1. BaAuSn3 (space group I4mm), -3% biaxial strain in the (001) plane: r2SCAN meta-GGA perpendicular strain ε⊥ along the (001) normal 3.042 %
2. Co2PtNi (space group P4/mmm), -2.4% biaxial strain in the (001) plane: DFT (PBEsol) perpendicular strain ε⊥ along the (001) normal 2.532 %
3. Sc2PdSb3 (space group P-4m2), -0.75% biaxial strain in the (001) plane: r2SCAN meta-GGA perpendicular strain ε⊥ along the (001) normal 0.686 %
4. Zr2WSi2 (space group P4/mbm), +1.6% biaxial strain in the (001) plane: r2SCAN meta-GGA perpendicular strain ε⊥ along the (001) normal -1.381 %
5. SiSn (space group I-4), -0.8% biaxial strain in the (001) plane: HSE06 hybrid DFT perpendicular strain ε⊥ along the (001) normal 0.641 %
6. tetragonal β-Bi2O3, +0.5% biaxial strain in the (001) plane: r2SCAN meta-GGA perpendicular strain ε⊥ along the (001) normal -0.152 %
7. PdNi2In (space group P4/mmm), +2% biaxial strain in the (001) plane: r2SCAN meta-GGA perpendicular strain ε⊥ along the (001) normal -2.831 %
8. Hf3FeIr2 (space group P4/mmm), +1.2% biaxial strain in the (001) plane: r2SCAN meta-GGA perpendicular strain ε⊥ along the (001) normal -1.256 %
9. WCo3Si5 (space group I-4m2), +0.8% biaxial strain in the (001) plane: r2SCAN meta-GGA perpendicular strain ε⊥ along the (001) normal -0.793 %
10. Fe3Pt2Pd3 (space group P-4m2), +1.5% biaxial strain in the (001) plane: DFT (PBEsol) perpendicular strain ε⊥ along the (001) normal -1.901 %
11. Zr4Ir4FeCoNi2Al4 (space group I-42m), +4.5% biaxial strain in the (001) plane: DFT (PBEsol) perpendicular strain ε⊥ along the (001) normal -5.401 %
12. CaCuFeGe2 (space group I-4m2), +2.4% biaxial strain in the (001) plane: DFT (PBEsol) (remark: not the ground state) perpendicular strain ε⊥ along the (001) normal -2.204 %
13. LaAlO (space group P4/nmm), +1% biaxial strain in the (001) plane: r2SCAN meta-GGA perpendicular strain ε⊥ along the (001) normal -0.557 %
14. MnCuCo4Sn2 (space group P4/mmm), +0.75% biaxial strain in the (001) plane: DFT (PBEsol) perpendicular strain ε⊥ along the (001) normal -1.323 %
15. CrCu2ZnN (space group P4/mmm), -1.5% biaxial strain in the (001) plane: DFT (PBEsol) perpendicular strain ε⊥ along the (001) normal 0.822 %
16. SnHgZn2S4 (space group I-42m), -3% biaxial strain in the (001) plane: HSE06 hybrid DFT perpendicular strain ε⊥ along the (001) normal 3.627 %
17. Co3Al4 (space group I4/mmm), +1.5% biaxial strain in the (001) plane: DFT (PBEsol) perpendicular strain ε⊥ along the (001) normal -1.674 %
18. Pb4CdTe5 (space group I4/mmm), +1% biaxial strain in the (001) plane: HSE06 hybrid DFT perpendicular strain ε⊥ along the (001) normal -0.185 %
19. Ba2FeTaO6 (space group P4/mmm), -1.6% biaxial strain in the (001) plane: r2SCAN meta-GGA (remark: not the ground state) perpendicular strain ε⊥ along the (001) normal 1.682 %
20. Fe5CoNi2 (space group I4/mmm), -2% biaxial strain in the (001) plane: DFT (PBEsol) perpendicular strain ε⊥ along the (001) normal 1.859 %
21. Hf6Zn4InPb (space group I4/mmm), +3% biaxial strain in the (001) plane: r2SCAN meta-GGA perpendicular strain ε⊥ along the (001) normal -3.809 %
22. Ca3Fe2O5Br2 (space group I4/mmm), -1.5% biaxial strain in the (001) plane: r²SCAN+D3(BJ) perpendicular strain ε⊥ along the (001) normal 1.499 %
23. Mg2Ti2Ir2InAl (space group P-4m2), +0.5% biaxial strain in the (001) plane: HSE06 hybrid DFT perpendicular strain ε⊥ along the (001) normal -0.678 %
24. scheelite ScVO4, -0.5% biaxial strain in the (001) plane: HSE06 hybrid DFT perpendicular strain ε⊥ along the (001) normal 0.494 %
25. LaCoNb2O7Br (space group P4/mmm), +0.75% biaxial strain in the (001) plane: r2SCAN meta-GGA perpendicular strain ε⊥ along the (001) normal -0.595 %
26. Y3ZnGa2 (space group I4/mmm), -1.5% biaxial strain in the (001) plane: r2SCAN meta-GGA perpendicular strain ε⊥ along the (001) normal 1.755 %
27. TaW5Mo4 (space group P4/mmm), +3% biaxial strain in the (001) plane: r2SCAN meta-GGA perpendicular strain ε⊥ along the (001) normal -2.183 %
28. CrNi2Al3 (space group P4/mmm), -1% biaxial strain in the (001) plane: r2SCAN meta-GGA (remark: not the ground state) perpendicular strain ε⊥ along the (001) normal 1.451 %
29. Sc2HfZr3Zn6 (space group I4mm), +1% biaxial strain in the (001) plane: r2SCAN meta-GGA perpendicular strain ε⊥ along the (001) normal -1.406 %
30. Ru2Cu7Al3 (space group I-4m2), +3% biaxial strain in the (001) plane: r2SCAN meta-GGA perpendicular strain ε⊥ along the (001) normal -5.120 %
31. MoPt5Cu4 (space group P4/mmm), -1% biaxial strain in the (001) plane: r2SCAN meta-GGA perpendicular strain ε⊥ along the (001) normal 1.478 %
32. Sr2Pd4As3 (space group I-4m2), +0.5% biaxial strain in the (001) plane: r2SCAN meta-GGA perpendicular strain ε⊥ along the (001) normal -0.459 %